First-principles data

r2SCAN on HSE06 geometries run on hexagonal BN, C_{B}-N_{B} associate, at the measured lattice, charge 0, spin 1/2, about C1 symmetry, nucleus: B with 3 N at 1.43 to 1.44 Å, 2.42 Å from the atom with the most spin, the lower in isotropic coupling's size of 2 such (remark: in a test radical the isotropic part was over 25% off the all-electron value) finished: isotropic ¹¹B hyperfine coupling a = 15.6 MHz, axial ¹¹B hyperfine coupling b (A∥ = a + 2b) = 2.33 MHz